Calculated properties

- Pt$_{5}$Rh (C2/m), +3.6% [100] uniaxial strain, lateral dimensions fixed: DFT (r2SCAN) average nearest-neighbour interatomic distance 2.755 Å, smallest first-neighbour distance of platinum 2.747 Å, longest Pt–neighbour distance in the first coordination sphere 2.871 Å
- GaAg$_{2}$BSe$_{4}$ (I$\bar{4}$), with the lattice vectors of Ag$_{2}$InBSe$_{4}$: hybrid DFT (HSE06) computed band gap E$_{g}$ 1.61 eV
- Cu2MgTiS2Se2 (Fmm2): DFT (r2SCAN) formation energy from the elements -0.98 eV atom⁻¹
- Ba2SrIn2 (P-3m1): HISS+SOC density of states N(E) averaged over approximately E$_{F}$ ± 0.2 eV 0.461 states/eV per atom
- ZnRh$_{4}$Mg$_{2}$Si (P4/mmm): DFT (PBEsol) V/N 13.4 Å^3/atom
- LiNaH$_{2}$S$_{2}$ (C2): B1WC computed band gap E$_{g}$ 4.44 eV
- CuSi$_{2}$P$_{3}$ (Imm2): r²SCANh+SOC computed smallest valence-to-conduction band gap at the same k-point 0.334 eV
- SnMoW (I4/mmm): revTPSS density of states N(E) averaged over approximately E$_{F}$ ± 0.2 eV 0.342 states/eV per atom